First-principles data

- gaseous TiI: PBE0-D3(BJ) molecular dipole moment 4.57 D, energy of the highest-lying occupied molecular orbital -5.24 eV, computed H-L gap 2.99 eV, zero-point vibrational energy 1.5 kJ/mol, entropy at 298 K and standard pressure 270 J/(mol K), strongest infrared absorption peak, harmonic wavenumber 254 cm-1